r2SCAN+rVV10 with HSE06 band edges gives Au(111) on SiO2(110) (rutile structure) an electron barrier of 2.94 eV. When Au on SiO2 (amorphous) is measured, the Schottky barrier for electrons is 4.2 eV (film, metal-SiO2-Si(100) tunnel diodes, oxide 2-4 nm, mean value, C-V curves).

r2SCAN+rVV10 with HSE06 band edges gives tetragonal Ba₂ZrS₄(001) with a monoclinic In₂Si₂O₇(110) overlayer a valence offset (film less substrate) of -1.90 eV and a conduction offset (film less substrate) of 1.52 eV.

r2SCAN+rVV10 with HSE06 band edges gives Im-3m Mo(110) on C2/m Lu2Si2O7(010), fit 2 (remark: this method failed a lab check: a barrier's change between two metals on one substrate) an electron barrier of 2.38 eV and a hole barrier of 4.35 eV.

r2SCAN+rVV10 gives the AgInP₂Se₆ homobilayer (remark: this method failed a lab check: work of separation) a work of separation of 0.265 J/m².

r2SCAN+rVV10 predicts that rhombohedral GeTe(112̄0) on a cubic PtAs₂(110) substrate has a work of separation of 1.53 J/m², a shortest distance across of 2.49 Å and an interface dipole of 0.0142 eV.

r2SCAN+rVV10 with HSE06 band edges gives I-42m Cu2ZnGeS4(110) on Pnma Ca2Ge(011) a valence offset (film less substrate) of -1.05 eV and a conduction offset (film less substrate) of -0.0876 eV.

r2SCAN+rVV10 predicts that cubic CoSi₂(110) on a triclinic HfZrO₄(001) [baddeleyite (001)] substrate has a shortest distance across of 1.67 Å and an interface dipole of 0.244 eV.

r2SCAN+rVV10 with HSE06 band edges predicts that Fm-3m CaTe(100) on Fm-3m PbPo(100) has a valence offset (film less substrate) of -0.763 eV and a conduction offset (film less substrate) of 1.12 eV.

r2SCAN+rVV10 with HSE06 band edges gives Pm-3m SrTl(110) on Pnma NaMgF3(010) (remark: this method failed a lab check: a barrier's change between two metals on one substrate) an electron barrier of 2.08 eV and a hole barrier of 7.53 eV.

r2SCAN+rVV10 gives tetragonal CuAl₂(110) on a monoclinic Nb₂O₅(100) substrate a shortest distance across of 1.77 Å and an interface dipole of -0.456 eV.

r2SCAN+rVV10 with HSE06 band edges predicts that hexagonal LaSeF(101̄2) with a tetragonal AlGaAs₂(100) [zincblende (110)] overlayer, fit 2 has a valence offset (film less substrate) of 1.22 eV and a conduction offset (film less substrate) of 0.527 eV.

r2SCAN+rVV10 gives tetragonal NbP(103) on a cubic Cu(111) substrate a work of separation of 2.87 J/m², a shortest distance across of 2.21 Å and a contact potential of 0.0351 eV.

r2SCAN+rVV10 with HSE06 band edges predicts that Cu(111) in contact with Ta₂O₅(110) has an electron barrier of 1.83 eV.

r2SCAN+rVV10 predicts that tetragonal CuInSe₂(101) on a hexagonal WSe₂(0001) substrate has a work of separation of 0.220 J/m², a shortest distance across of 3.41 Å and an interface dipole of 0.0459 eV.

r2SCAN+rVV10 predicts that orthorhombic AlTaO₄(010) on a cubic AlSb(110) substrate has a work of separation of 0.539 J/m², a shortest distance across of 1.88 Å and an interface dipole of -1.33 eV.

r2SCAN+rVV10 gives tetragonal Cu₂ZnSnS₄(001) on an orthorhombic La₃TaO₇(100) substrate a work of separation of 1.75 J/m², a shortest distance across of 2.02 Å and an interface dipole of 2.97 eV.